Computed values

| Crystal | Symmetry | System | Functional | Remark | Height of the highest saddle point above the substitutional configuration of the diffusing atom [eV] |
|---|---|---|---|---|---|
| columbium (Nb) | Im-3m, no. 229 | Mn interstitial migration | PBEsol on r²SCAN geometries | the same calculation in r2SCAN missed its lab check; a lower path may be missing | 2.32 |